First-principles data

ErScNi intermetallic (space group Pmc21); r²SCAN; enthalpy of formation: -0.32 eV atom⁻¹
InCd3MgNaO6 (space group C2); HSE06; computed E_g^dir: 2.42 eV; computed band gap including spin-orbit coupling: 2.23 eV
BeZn11Cd11CaO24 (space group P1); B3LYP; mean atomic volume: 14.2 Å^3/atom
lithium lutetium hafnium nitride Li2LuHfN3 (space group R3m); HSE06; computed energy band gap: 2.37 eV
Ba3MgAu4 intermetallic (space group Cmcm); r²SCAN; rigidity modulus: 15 GPa; E-modulus: 39 GPa
chromium titanium nitride Cr2Ti2N5 (space group C2/m), (103) surface plane; r²SCAN; workfunction: 4.12 eV
strontium nickel oxide Sr2NiO4 (space group I4/mmm), Va_O^× center, O-rich limit; r²SCAN+U; formation energy: 0.34 eV
Co5Pt4 intermetallic (space group C2/m), (001) surface plane, slab: large; r²SCAN; E_ads(O) from r2SCAN: 1.37 eV
hexagonal lanthanum(III) bromide; r²SCAN+rVV10; magnetic moment per atom: 0.00 μB per atom
cesium dysprosium sulfide CsDyS2 (space group P63/mmc); the study of doping limits (r²SCAN+rVV10, against HSE06's band edges); p-type doping limit above the VBM: -0.25 eV; CBM energy minus n-type Fermi-level pinning energy: -0.97 eV; larger of the doping-limit offsets E_C − E_lim(n) and E_lim(p) − E_V: -0.25 eV
nickel iron oxide Ni11Fe2O14 (space group Pmma); HSE06 (remark: the magnetic order is undecided); magnetic moment per atom: 0.00 μB per atom
zirconium nitride Zr16N17 (space group P-3m1); r²SCAN; density: 6.85 g cm⁻³; decomposition energy ΔE_d (compound minus competing phases): 68 meV atom⁻¹; atomization energy per atom: 7.08 eV atom⁻¹; N(E_F): 0.29 per eV per atom
Nb2O5 (niobium(V) oxide) (space group P42/m); r²SCAN; bulk modulus B: 47 GPa
A15 IrMo3, (100) surface plane; r²SCAN; workfunction: 4.50 eV
LiPt (space group P-6m2); r²SCAN; density: 12.34 g cm⁻³; atomization energy per atom: 4.27 eV atom⁻¹; N(E_F): 0.283 per eV per atom
La2MgHfO6 (space group P21/c), (010) surface, against: GaAs; r²SCAN (remark: about 1.1 eV less on a face of like energy); semi-local DFT ionization potential (IP): 6.29 eV; semi-local DFT electron affinity (EA): 1.31 eV